Computed values

BaZn6Si2 in P4/mmm, Cd substituting for Zn (12-fold site), 1 in 24 by optPBE-vdW => density of states within about 0.4 eV of the Fermi energy 0.282 states/eV per atom
CuAl2AsSe2 in F222, orthorhombic by rSCAN => directionally averaged hole effective mass (harmonic mean) 0.440 m_e
GaB3N2P2 in Cm, monoclinic, neutral Ga antisite on the P site (next to 3 B), 32-atom cell by DFT (LDA) => density of states within about 0.4 eV of the Fermi energy 0.070 states/eV per atom
Ba2SrWO6 in C2/m, (010) surface, 12.0 Å film by DFT-HSE06 => average nearest-neighbor distance 2.112 Å, distance between the top and bottom atomic planes of the slab 11.30 Å, minimum interatomic distance 1.795 Å